crystal; symmetry; case; method; volume per atom [A^3/atom]
Li8Ga; I4/mmm; -; r2SCAN; 18.7
AlBSb2; R3m; +2.25% biaxial strain in the (10-10) plane; r2SCAN; 24.5
PF3; P63; at 3 GPa; rev-vdW-DF2; 14.0
AcLaTl2Te3Se; Pm; -; PBEsol; 36.0